r²SCAN+rVV10 + spin-orbit coupling predicts that Se on the W sublattice in 2D Janus WSSe (2H, free-standing monolayer) (remark: such values missed their lab check) has a (+/0) thermodynamic transition level above the valence band edge of -0.09 eV, a (+/0) thermodynamic transition level below the conduction band edge of 1.67 eV, an ε(+1/0) − E_vac of -5.51 eV, a (0/−) thermodynamic transition level above the valence band edge of 1.08 eV, a (0/−) thermodynamic transition level below the conduction band edge of 0.50 eV and an ε(0/-1) − E_vac of -4.35 eV.
HSE06 gives a Pt interstitial (Ptᵢ) in wurtzite gallium nitride (space group P6₃mc) (total magnetic moment 1 μB for q = +1 and 0 μB for q = 0) a (+/0) thermodynamic transition level above the valence band edge of 1.16 eV and a (+/0) thermodynamic transition level below the conduction band edge of 2.06 eV.